DFT results

r2SCAN+rVV10+SOC predicts that Mo2W2Se7S (Cm) (-1.5% uniaxial strain along [001]) has a calculated bandgap energy of 0.93 eV. N12 gives hexagonal Ba₂Zn₂SiPb (P6̄m2) (strained +1.5% in shear between [11̄00] and [112̄0]) a calculated bandgap energy of 0.00 eV. rev-vdW-DF2 gives tetragonal Zr₄CdGa (I422) (uniaxially strained by +2% along [110]) a calculated bandgap energy of 0.00 eV. HSE12s predicts that Mg2LaYSc2Pt4 (C222) has a calculated bandgap energy of 0.00 eV.